{"compound": "ordered In0.2Ga0.8P0.8As0.2", "space_group": "R3m", "method": "HSE", "volume [Å³/atom]": 21.9}